formula, symmetry, case, functional, remark, result, measured
Pd₇₂LiSi₂₃, P1, -, r²SCAN, -, volume 14.5 Å³ per atom, -
Ba2V2O7, P-1, -, HSE, -, formation energy -2.91 eV per atom, -
Ga5As3Te3, Cm, -, HSE, -, calculated least direct gap 0.84 eV; calculated band gap with spin-orbit coupling 0.70 eV, -
PrKO₂, R3̄m, neutral V_{O}, r²SCAN, 4f moments left out, change of the net moment by a vacancy 0.00 μB, -
Al(OH)₃ (aluminum hydroxide), P2₁2₁2₁, -, HSE, -, calculated least direct gap 7.93 eV; density 2.76 g/cm³; energy above competing phases 18 meV/atom, "Al(OH)3 (gibbsite, P21/c): density = 2.4 g/cm³ (specific gravity)"
Fe2Co3Ge, P-3m1, (10-13) surface, r²SCAN, -, surface energy 2.26 J/m², -
3R-NbSe2, R3m, neutral Se vacancy, r²SCAN+rVV10 with the RPA's correction, -, energy of a vacancy of Se with the RPA's correction 2.41 eV, -
In₆PdSr₂, P3̄m1, -, r²SCAN, -, formation energy -0.50 eV per atom, -
Al7W12MoO48, P1, -, HSE, -, calculated band gap 3.02 eV, -
Zn₃Te₂Se, Cc, Bᵢ, r²SCAN+rVV10, -, binding energy of one added B atom -3.97 eV; volume that one added B atom takes up 20.7 Å³; change of the cell's net moment with one B atom added 1 μB, -
Au₃Hf, Pmmn, -, r²SCAN, -, density 17.79 g/cm³; energy above competing phases -13 meV/atom; states at Fermi level 0.41 per eV per atom, -
AuGd₂Ge, Amm2, -, r²SCAN, -, formation energy -0.90 eV per atom, -
Al₂₂Mg₇O₄₀, Cm, -, HSE, -, calculated least direct gap 5.60 eV, -
Sc4InTe6, Cmcm, -, r²SCAN+rVV10, -, density 5.63 g/cm³; energy above competing phases 92 meV/atom; cohesive energy 4.36 eV/atom; states at Fermi level 0.34 per eV per atom, -
Cu₃NaO₂, Ibam, -, r²SCANh, -, formation energy -0.80 eV per atom, -
SnMgAg₂Te₄, I4̄2m, -, HSE, -, calculated least direct gap 0.82 eV; calculated band gap with spin-orbit coupling 0.59 eV, -
ordered In₂Se₀.₅S₂.₅, Pmmn, -, r²SCAN, -, volume 24.8 Å³ per atom, -
PtBiS, P2₁3, -, r²SCAN+rVV10, -, formation energy -0.38 eV per atom, -
Ni₂₁Ca₂B₆, Fm3̄m, (100)-oriented surface, r²SCAN, "on (100), C next to Ni, O to Ca and Ni", barrier to splitting adsorbed CO2 in r2SCAN 0.30 eV; transition-state energy for splitting CO2 in r2SCAN -1.60 eV, -
6H-perovskite Ir₂InBa₃O₉, -, -, r²SCAN, -, density 8.30 g/cm³; energy above competing phases -3 meV/atom; cohesive energy 5.20 eV/atom; states at Fermi level 0.25 per eV per atom, -
Ni₂Y₅, C2/c, -, GGA-PBEsol, -, bulk modulus 58 GPa, -
GeSb₄S₇, P3̄m1, (101̄3)-oriented surface, r²SCAN+rVV10, -, surface energy 0.27 J/m², -
Hg4MnIn2Te8, I-4m2, -, r²SCAN+rVV10, -, volume 34.2 Å³ per atom, -
TlGaTe₂ (thallium gallium telluride), I4/mcm, -, r²SCAN, -, magnetic moment 0.00 μB per atom, -
CdAlAsSe, R3m, -, HSE06+D3, -, magnetic moment 0.00 μB per atom, -
Ni₂₀La₁₅BP₂₀O₁₀, I4/m, no spin, r²SCAN, -, density 6.26 g/cm³; cohesive energy 5.53 eV/atom; states at Fermi level 0.376 per eV per atom, -
CoTi₅Sb₂, I4/mcm, -, r²SCAN, -, density 6.50 g/cm³; energy above competing phases 40 meV/atom; cohesive energy 4.63 eV/atom; states at Fermi level 0.94 per eV per atom, -
Ca₁₆GeMo₁₅O₄₈, P1̄, -, r²SCAN+U, -, bulk modulus 180 GPa, -
C14 Mn₂Ta, -, (101̄0)-oriented surface, r²SCAN, -, surface energy 2.53 J/m², -
Na₆MgTi₃Si₂O₂₄P₄, P1, -, HSE, -, calculated band gap 4.38 eV, -
AlRuY, Pnma, -, r²SCAN+rVV10, -, density 6.40 g/cm³; energy above competing phases 13 meV/atom; cohesive energy 5.51 eV/atom; states at Fermi level 0.63 per eV per atom, -
RuBi₃O₇, C222₁, -, r²SCAN+rVV10, -, largest atomic moment 1.30 μB; magnetisation 0.00 T; lead of parallel spins over the best other order -171 meV per magnetic atom, -